r2SCAN+rVV10 gives the reaction Ga(CH3)3(g) → Ga(CH3)2* + CH3* (dissociative adsorption; Ga(CH3)2 goes to the N atom and CH3 to the Al atom) at two bonded surface atoms (bare Al and bare N) on clean AlN(10-10) (1.23 nm² cell) (remark: not checked against measurements) an overall reaction energy, from the separated reactants to the product of -2.51 eV.
a collision-limit estimate on ωB97M(2)//PBE0-D3(BJ) predicts that the gas-phase reaction Sn(NH2)3(NMe2) → Sn(NH2)3 + NMe2 (remark: not checked against measurements) has a common logarithm of an upper bound on the high-pressure-limit rate constant in s⁻¹ at 200 °C of -8.7, a common logarithm of an upper bound on the high-pressure-limit rate constant in s⁻¹ at 300 °C of -3.7 and a common logarithm of an upper bound on the high-pressure-limit rate constant in s⁻¹ at 400 °C of -0.3.